First-principles data

1. 3R-tungsten(IV) selenide: r²SCAN+rVV10 shifted to the HSE06 gap calculated blueshift of the absorption onset from the bandgap 0.49 eV, E_onset (direct absorption, α = 10/μm) 2.04 eV, direct optical absorption coefficient α at λ = 589 nm 13 per μm, η_max of an ideal 0.5 μm thick solar cell (direct transitions only) 15.8 %